First-principles data

DFT (PBE) run on orthorhombic copper cobalt nickel phosphide Cu3CoNi2P3 (space group Amm2, no. 38) finished: distance from P to its farthest first-shell neighbor = 2.537 angstrom
SevenNet-l3i5 (machine-learned potential) run on rhombohedral scandium indium nitride Sc6InN7 (space group R-3m, no. 166), under an applied pressure of 6 GPa finished: volume per atom = 11 A^3/atom
PBE+D3(BJ) run on rhombohedral aluminum telluride Al4Te3 (space group R-3m, no. 166) finished: density ρ = 4.947 g/cc, average nearest-neighbour interatomic distance = 2.846 angstrom, a-axis lattice constant = 3.985 angstrom, cell length c = 35.95 angstrom, average distance from the Al site to its first coordination shell = 2.841 angstrom
DFT (LDA) run on trigonal ordered W0.25Mo0.75S0.75Se1.25 (space group P3m1, no. 156), (0001) biaxial strain, ε = +2.4% (remark: doubtful: the gap is so narrow that the bands may be inverted) finished: direction-averaged hole mass mh (harmonic mean) = 0.774 m_0